formula, space group, functional, result
intermetallic Y4SnBi2, No. 122, r²SCAN+rVV10, average Bader volume of Y 18.6 Å³; average Bader volume of Sn 42.5 Å³; average Bader volume of Bi 42.8 Å³
intermetallic RhPd2Pt, No. 123, DFT-r2SCAN, average Bader volume of Rh 14.5 Å³; average Bader volume of Pd 14.2 Å³; average Bader volume of Pt 16.4 Å³
SrEuZn2O2S2, No. 156, DFT-r2SCAN, average Bader volume of Sr 17.8 Å³; average Bader volume of Eu 19.3 Å³; average Bader volume of Zn 13.0 Å³; average Bader volume of O 16.6 Å³; average Bader volume of S 27.5 Å³
strontium iron osmium oxide (Sr4FeOsO8), No. 65, r²SCAN+U, average Bader volume of Sr 16.5 Å³; average Bader volume of Fe 7.2 Å³; average Bader volume of Os 10.2 Å³; average Bader volume of O 13.8 Å³